[r2SCAN meta-GGA] NASICON-type calcium titanium phosphate, Ca_Ti–Ti_Ca double antisite, charge: 0: formation energy of a pair of neighbouring anti-site defects = 4.74 eV
[HSE06 hybrid DFT] m-hafnium oxide, pair made of a Sc atom occupying a Hf lattice site and a Si atom occupying a Hf lattice site (Sc(Hf)–Si(Hf)) (remark: the host may rearrange around Sc_Hf–Si_Hf(+1)): (+2/+1) level relative to the valence band maximum = 0.20 eV, (+2/+1) level's depth below the conduction band minimum = 5.48 eV, (+1/0) level relative to the valence band maximum = 0.42 eV, (+1/0) level's depth below the conduction band minimum = 5.27 eV
[r2SCAN meta-GGA] Sm3Si2O6Cl5 (C2/m), neutral Sm vacancy, site 8j at 0.17 0.25 0.67, Sm-rich: formation energy before geometry optimization = 15.93 eV, net magnetic moment change without the 4f contribution = 1 μ_B
[HSE06 hybrid DFT] O12P4RbTm (#14), native O interstitial (O(i)) (remark: 4f levels left out): (+2/+1) level relative to the valence band maximum = 0.39 eV, (+2/+1) level's depth below the conduction band minimum = 7.19 eV, (+1/0) level relative to the valence band maximum = 1.53 eV, (+1/0) level's depth below the conduction band minimum = 6.05 eV, (0/-2) level relative to the valence band maximum = 2.77 eV, (0/-2) level's depth below the conduction band minimum = 4.81 eV
[r2SCAN meta-GGA] wurtzite GaN (P63mc), C on Ga's site next to F on N's site (remark: the host may rearrange around C_Ga–F_N(-1); at or just beyond a band edge in HSE06): (0/-1) level relative to the valence band maximum = 2.69 eV
[r2SCAN meta-GGA] fct CoPt, dilute solid solution of arsenic (remark: it replaces Co; with a chemical potential of -0.1 eV for the replaced atom): enthalpy of solution from the pure element = 0.14 eV
[r2SCAN meta-GGA] Ge8Pd21 (101) (#88), top layer Pd, then Pd3Ge: azimuthally averaged tensile surface stress = 1.3 N/m
[r2SCAN+rVV10] neptunium triiodide (041) (#63), top layer I, then I, I, Np and I, from the bulk band edges: conduction band minimum below the vacuum level = 4.2 eV
[r2SCAN with HSE06 band edges] 4H-SiC (P63mc, #186), Mn substituting for C, on the 2a site, fractional coordinates 0, 0, 0.19: (+2/+1) level relative to the valence band maximum = 1.34 eV, (+2/+1) level's depth below the conduction band minimum = 1.80 eV, (+1/0) level relative to the valence band maximum = 2.06 eV, (+1/0) level's depth below the conduction band minimum = 1.08 eV, (0/-1) level relative to the valence band maximum = 2.69 eV, (0/-1) level's depth below the conduction band minimum = 0.45 eV
[HSE06 hybrid DFT] AgAl3As2Te2 (#115), Te antisite on the As site (Te(As)) (remark: further charges may be stable): (+1/-1) level relative to the valence band maximum = 1.41 eV, (+1/-1) level's depth below the conduction band minimum = 0.12 eV
[r2SCAN with HSE06 band edges] As2O6Pb (#162), native O interstitial (O(i)), under the most favorable growth conditions for the defect: energy of formation for net charge +3 with the electron chemical potential at the VBM = 3.18 eV, energy of formation for net charge +2 with the electron chemical potential at the VBM = 2.85 eV, energy of formation for net charge +1 with the electron chemical potential at the VBM = 2.34 eV, energy of formation for net charge 0 with the electron chemical potential at the VBM = 2.78 eV, energy of formation for net charge -1 with the electron chemical potential at the VBM = 5.00 eV, energy of formation for net charge -2 with the electron chemical potential at the VBM = 7.30 eV
[r2SCAN with HSE06 band edges] spinel MgS4Y2 (#227), Mg antisite on the Y site (Mg(Y)): emission FWHM at 300 K for electron capture in charge state 0 = 0.49 eV
[r2SCAN meta-GGA] Ca3IrO6Sr (11-1) (#5), top layer Sr, then CaO2, from the bulk band edges: conduction band minimum below the vacuum level = 2.4 eV
[r2SCAN with HSE06 band edges] PtSeSn (#29), Sb atom occupying a Se lattice site (Sb(Se)): (0/-1) level relative to the valence band maximum = 0.01 eV, (0/-1) level's depth below the conduction band minimum = 0.64 eV
[r2SCAN with HSE06 band edges] ZnTa2O6 (Pbcn), Cl on O's site, site 8d at 0.22 0.46 0.57, in the growth that favours it most (remark: further charges may be stable): energy of formation for net charge +1 with the electron chemical potential at the VBM = -1.70 eV
[r2SCAN meta-GGA] tetragonal GeMn3 (101) (#139), top layer a half layer of Mn, then Ge: E_vac − E_F = 3.8 eV